DFT results

We ran r2SCAN on interstitial P in beta-Si3N4 [P63/m] (remark: the spin is unsure; a lower state may be missing) and found that its local moment on the P atom (charge +1, in its PAW sphere) is 0.74 μB and its local moment on the P atom (charge 0, in its PAW sphere) is 0.37 μB.